Simulation summary

## TiRbSe$_2$S (P$\bar{1}$, No. 2)
r2SCAN+rVV10 results
atomic volume: 27.5 A^3/atom

## ZnBiBa$_2$O$_5$ (Cmc2$_1$, No. 36)
r²SCAN results
plasma frequency: 1.36 eV
root-mean-square Fermi velocity: 2.74 ×10⁵ m/s
ρλ: 75.4 ×10⁻¹⁶ Ω m²
min. plasma freq.: 0.36 eV
Drude plasma energy (maximum over directions): 2.22 eV
resistivity–mean free path product along the best axis: 28.9 ×10⁻¹⁶ Ω m²

## Ga$_4$Ag$_4$Mg$_5$ (I4/m, No. 87)
r²SCAN results
(ρλ)_max (worst transport axis): 15.3 ×10⁻¹⁶ Ω m²

## Ca4Mn3O10 (Pbca)
r2SCAN+U results
m$_e$*[100]: 0.35 m_e
electron effective mass along b: 0.37 m_e